| Compound | Symmetry | Functional | Remark | Formation energy referenced to the I4̄m2 phases of ZrTaCoSi₂ and ZrTaIrSi₂ [meV atom⁻¹] |
|---|---|---|---|---|
| Zr2Ta2CoIrSi4 | C222 | r2SCAN | doubtful: the cell and its end members may not have kept one structure | 6.549 |